DFT results

crystal & symmetry & system & theory & substitution energy E_sub [eV] \\
\hline
monoclinic La3Pd4Zn4 & #12 & Ge_Zn, 1 in every 12 substituted & PET-OMat-S (machine-learned potential) & -0.36 \\